First-principles data

NH2-functionalized α-cristobalite SiO2(101) (4.9 groups nm⁻²), MoCl5 adsorbed, 1.63 nm² cell; HSE06-D3(BJ)//r2SCAN+rVV10 (remark: not checked against measurements; the slab has a lower form; the surface is metastable, as it has a lower form); ΔE_ads for the molecularly adsorbed state (negative = stable): -1.70 eV